Formula, System, Functional, Remark, Result
clean Ru(0001) surface, "reaction Cu(hfac)2 → C10HCuF12O4* + H* (by C-H scission; Cu(hfac)2 = bis(hexafluoroacetylacetonato)copper), 1.57 nm² supercell", RPBE//r2SCAN+rVV10, not checked against measurements, reaction energy (from the separated reactants to the adsorbed products) -0.03 eV
"hydroxylated (1̄11) surface of monoclinic HfO₂ with terminal and bridging OH coverages of 2.3 and 2.3 nm⁻², respectively", "reaction O-H* + HfCl4 → O-HfCl3* + HCl at a full inhibitor layer of butanethiol (bound by BuSH + OH* → C4H9S* + H2O; 3.8 per nm²), 1.31 nm² supercell", ωB97M-V//r2SCAN+rVV10, not checked against measurements; other bonds change too, reaction energy (from the separated reactants to the separated products) -0.42 eV
a-SiO₂ with a surface OH coverage of 4.1 per nm², "reaction O-[C10H23Si]* + Ru(EtCp)2 → O-Ru(EtCp)* + [C10H23Si]EtCp (Ru(EtCp)2 = bis(ethylcyclopentadienyl)ruthenium) at a full inhibitor layer of (dimethylamino)dimethyl(octyl)silane (bound by SiMe2(nOct)(NMe2) + H* → SiC10H23* + C2H7N; 2.8 per nm²), less one molecule per cell,, 1.45 nm² supercell", r2SCAN+rVV10, "not checked against measurements; from a constrained structure, not a true saddle; one patch of a glass that a learned potential made; the reference layer relaxed to a lower form; the slab has a lower form", transition-state energy (relative to the separated reactants) 4.68 eV; activation barrier (from the adsorbed state) 5.51 eV
clean Cu(111) surface, "reaction Cu(dmap)2 → Cu(dmap)* + dmap* (Cu(dmap)2 = bis(1-dimethylamino-2-propoxo)copper), 1.48 nm² supercell", optB88-vdW//r2SCAN+rVV10, not checked against measurements, "reaction energy (from the separated reactants to the adsorbed products, with the surface annealed) -2.79 eV"
pristine (100) surface of TiN, "reaction [C4H9S]* + GaCl3 → Cl* + [C4H9S]GaCl2 at a full inhibitor layer of butanethiol (bound by BuSH → C4H9S* + ½ H2; 5.6 per nm²), 1.78 nm² supercell", r2SCAN+rVV10, not checked against measurements; other bonds change too; the reference layer relaxed to a lower form, reaction energy (from the separated reactants to the separated products) 0.85 eV
0.50 ML O/W(110) in the (2×1) phase (3-fold hollow sites), "bis(cyclopentadienyl)ruthenium adsorbed, 1.13 nm² supercell", transition-state theory on r2SCAN+rVV10, not checked against measurements, Arrhenius activation energy of molecular desorption (250 °C) 0.68 eV; log10 of the prefactor of molecular desorption in s⁻¹ (250 °C) 16.1; log10 of the rate constant of molecular desorption in s⁻¹ (150 °C) 7.9; log10 of the rate constant of molecular desorption in s⁻¹ (250 °C) 9.5; log10 of the rate constant of molecular desorption in s⁻¹ (350 °C) 10.5; log10 of the rate constant of molecular desorption in s⁻¹ (450 °C) 11.3